| Crystal | Case | Method | Remark | Harmonic vibrational wavenumber ν̃ [cm⁻¹] | Harmonic wavenumber ν̃ of the deuterated analogue (D instead of H) [cm⁻¹] |
|---|---|---|---|---|---|
| α-cristobalite SiO$_{2}$(101) surface with 4.9 single silanol groups per nm² | band of the O-H stretch of weakly hydrogen-bonded OH bonded to Si (the higher in wavenumber of 2 such; one mode per cell) at the reacting site before the step Hf-O-H* + AlMe3 → Hf-O-AlMe2* + CH4 (earlier: HfCl4 binds at O-H and loses Cl as HCl, then H2O replaces the grafted group's Cl with OH, releasing HCl (three times)), 1.6 nm² cell | r2SCAN+rVV10 | such values missed their lab check in r2SCAN+rVV10 | 3777 | 2751 |